Simulation summary

Task: estimate the PBEsol+SOC result for Co8Pd (space group I4/mmm) (+1% biaxial strain in the (001) plane).
Answer: magnetization M 1.5 μ_B/atom

Task: estimate the rVV10 result for CaAgSeI (space group R-3m).
Answer: theoretical smallest valence-to-conduction band gap at the same k-point 1.432 eV